BaSrSb2O4Cl2 in Amm2; r²SCAN; density: 5.005 g/cm³; mean distance to the nearest neighbour: 2.402 Å; lattice constant a: 5.497 Å; lattice constant b: 5.757 Å; lattice constant c: 12.65 Å; mean distance from Sr to its 4 nearest neighbours: 2.564 Å
InAlGaP3 in Cc; PBEsol; formation energy: -0.4 eV/atom